First-principles data

CuSi2N3 (Cmc21) | hybrid DFT (HSE06) | computed least direct gap 3.76 eV
Cu2ZnSiTe4 (I-4), temperature: 900, bands: hse06, carriers: holes, doping: 19 | phonons at Γ and the response to a field (r2SCAN) | static permittivity, as AMSET was given it 12.5 | polar phonon's effective energy 25 meV
Li4MoO5 (P-1) | DFT (r2SCAN) | net moment 0.00 μB per atom
CsReO4 (P21/c) | PBE0, of the electrons alone, at long wavelengths | birefringence 0.024 | refractive index 1.513
CsAg2TaTe3Se (Ama2) | DFT-PBEsol | bulk modulus 18 GPa
BiSb (P63mc) | HSE06 with spin-orbit coupling | narrowing of HSE06's band gap by spin-orbit coupling 0.36 eV
TiV2O7 (C2/c) | r2SCAN+U | shear modulus 83 GPa | Young's modulus 211 GPa
HgCd3Sb3As2P3 (P1) | hybrid DFT (HSE06) | volume 26.4 Å³ per atom
OsB4(110) (P42/nmc) | DFT (r2SCAN) | surface energy 2.63 J/m²
Rb2Zn2Sb2I(107) (I4/mmm) | DFT (r2SCAN) | surface energy 0.29 J/m²
C2F6 (R-3) | r2SCAN+rVV10 | volume 11.5 Å³ per atom
Hg2W3MoSe8 (P-3m1), temperature: 600, carriers: electrons, doping: 19 | phonons at Γ and the response to a field (r2SCAN+rVV10) | static permittivity, as AMSET was given it 13.8 | polar phonon's effective energy 20 meV
Li2PdSn (F-43m) | DFT (r2SCAN) | ratio of the second-greatest to the greatest of the three principal plasma energies 1 | share of sunlight that a flat surface absorbs 20 % | transmittance of daylight through a film 10 nm thick 73 % | plasmonic quality −ε1/ε2 at 633 nm 5.65 | reflectance at 633 nm 91 % | contrast of the reflectance between polarisations at 633 nm 0 points
CaMo2O7 (P21) | r2SCANh | static permittivity 5.7
UNiC2 (P4/nmm) | DFT (r2SCAN) | net moment 0.46 μB per atom
CuGaSi2As4 (I-4) | hybrid DFT (HSE06) | complexity factor of the electrons in HSE06 2 | electron mass in HSE06, in the lightest direction 0.17 mₑ | electron mass in HSE06, in the heaviest direction 0.18 mₑ | least vertical distance from the electrons' band to the next, near its edge, in HSE06 0.80 eV | assured complexity factor of the electrons in HSE06 2 | assured density-of-states mass of the electrons in HSE06 0.28 mₑ